DFT results

DFT (r2SCAN) predicts that a dilute V solute in α-WB (space group I41/amd) has a heat of solution of V on W's site of -1.82 eV, a heat of solution of V on W's site at saturation of -0.12 eV and a change of volume by one atom of V on W's site of -2.5 Å³.